DFT results

1. L12 TiPd$_3$, substitutional W on the Ti site, 1/8 substitution: AM05 density of states N(E) averaged over approximately E$_F$ ± 0.4 eV 1.117 states/eV per atom
2. (110) Pt$_4$Sn surface (I4/m, No. 87), slab thickness = 8.9 Å: r2SCAN+SOC (remark: doubtful: it includes the strain energy of another functional's geometry) surface energy γ 1.77 J m-2
3. InGaSe$_2$ (C2/m, No. 12): r2SCAN+D4 directional harmonic mean hole mass ⟨1/m$_h$*⟩⁻¹ 0.316 m0
4. YbBr$_2$ (ytterbium dibromide) (Pbcn, No. 60): SCAN (remark: 4f levels left out) calculated maximum bandgap in the neighbourhood of the Fermi energy 5.029 eV, calculated HOMO-LUMO gap 5.029 eV